crystal & symmetry & case & method & surface formation energy [J m⁻²] \\
\hline
Mn2CoAl3(100) surface & P4/mmm & terminated by half a layer of Mn2Co over 3 Al & r2SCAN & 2.12 \\
Sc3As2S(0001) surface & P-3m1 & terminated by half a layer of S over Sc & r2SCAN & 1.30 \\
Y2RuIrGa(110) surface & Imm2 & terminated by half a layer of Ga over Y & r2SCAN & 1.48 \\
Ca3C3Cl2 & Cmcm & (100) surface, ending in Ca3C3Cl2 over Ca3C3Cl2 & r2SCAN & 0.91 \\
Sc6SiTe5 & C2/m & (10-1) surface, ending in Sc over Sc4SiTe5 & r2SCAN & 0.50 \\
CsCl-type thorium monotelluride(111) surface & - & terminated by half a layer of Te over Th & r2SCAN+rVV10 & 1.26 \\
Zr4CO(001) surface & P2/m & terminated by half a layer of O over Zr & r2SCAN & 1.53 \\
La3P2Te & P-3m1 & (10-12) surface, ending in La over LaP2Te & r2SCAN+rVV10 & 0.77 \\
Heusler SmCu2In(110) surface & - & terminated by SmCu2In over SmCu2In & r2SCAN & 1.28 \\
triarsenic acid(01-1) surface & P-1 & terminated by half a layer of H over H and O & r2SCAN+rVV10 & 0.28 \\
Er3FeSi3(20-1) surface & C2/m & terminated by Er over Er2Si & r2SCAN & 1.14 \\
K3GaTe3(011) surface & P2_1/c & terminated by Te over K and Ga & r2SCAN+rVV10 & 0.33 \\